DFT results

formula, space group, system, functional, remark, result
clean Ru(0001) surface, -, "reaction HfCpCl3 → Hf(C5H5)Cl2* + Cl* (HfCpCl3 = trichloro(cyclopentadienyl)hafnium) at a full inhibitor layer of acetylacetone (enol) (bound by Hacac → C5H7O2* + ½ H2; 2.5 per nm²), 10 Pa gas pressure, 1.57 nm² cell", transition-state theory on r2SCAN+rVV10, "not checked against measurements; from a constrained structure, not a true saddle; the inhibitors move aside, over an unknown barrier; the top may be a constrained point on the way into the layer; with estimated vibrations", log10 of the prefactor of the reaction from the adsorbed state in s⁻¹ at 250 °C 12.4; log10(k/s⁻¹) from the adsorbed state at 250 °C 2.4
Ge, No. 227, "K interstitial at the (111) CTB, charge state +1", r2SCAN (VASP), not checked against measurements, segregation energy at the lowest-energy site in the fault (negative = bound) -1.285 eV